Computed values

spinel Ni2CoO4 (Fd-3m) by r²SCAN+U => fractional change in magnetic moment per fractional change in volume 0.23, bulk modulus under hydrostatic loading 192 GPa
TiMnAl2 (P4/mmm) by r²SCAN => fractional change in magnetic moment per fractional change in volume 1.48, bulk modulus under hydrostatic loading 97.0 GPa
La2CrGa6 (Fm-3m) by r²SCAN => fractional change in magnetic moment per fractional change in volume 0.94, bulk modulus under hydrostatic loading 71.2 GPa
CrHf3Se6 (R-3) by r²SCAN => fractional change in magnetic moment per fractional change in volume 0.40, bulk modulus under hydrostatic loading 45.9 GPa
TbCrB4 (Pbam) by r²SCAN (remark: 4f moments left out) => fractional change in magnetic moment per fractional change in volume 2.07, bulk modulus under hydrostatic loading 203 GPa
ZnCrSnSe4 (Imma) by r²SCAN => fractional change in magnetic moment per fractional change in volume 0.55, bulk modulus under hydrostatic loading 64.0 GPa
MnCoGe (P-62m) by r²SCAN => fractional change in magnetic moment per fractional change in volume 0.78, bulk modulus under hydrostatic loading 136 GPa
NbV4Ni4P4 (I4/m) by r²SCAN => fractional change in magnetic moment per fractional change in volume 19.6, bulk modulus under hydrostatic loading 210 GPa
CsEuS2 (P6_3/mmc) by r²SCAN+rVV10 => fractional change in magnetic moment per fractional change in volume 0.13, bulk modulus under hydrostatic loading 39.5 GPa
NiPt3Cu4 (Immm) by r²SCAN => fractional change in magnetic moment per fractional change in volume 1.93, bulk modulus under hydrostatic loading 199 GPa
TiFeRhGa (F-43m) by r²SCAN => fractional change in magnetic moment per fractional change in volume 9.04, bulk modulus under hydrostatic loading 182 GPa
Zr2FeRu (Fm-3m) by r²SCAN => fractional change in magnetic moment per fractional change in volume 2.41, bulk modulus under hydrostatic loading 162 GPa
Sc6NiP2 (P-62m) by r²SCAN => fractional change in magnetic moment per fractional change in volume 0.33, bulk modulus under hydrostatic loading 91.4 GPa
SrCo4As12 (Im-3) by r²SCAN => fractional change in magnetic moment per fractional change in volume 1.53, bulk modulus under hydrostatic loading 113 GPa
Ti6ZnBi (Pm-3) by r²SCAN => fractional change in magnetic moment per fractional change in volume 3.95, bulk modulus under hydrostatic loading 102 GPa
NbFe4Zn (F-43m) by r²SCAN => fractional change in magnetic moment per fractional change in volume 1.48, bulk modulus under hydrostatic loading 155 GPa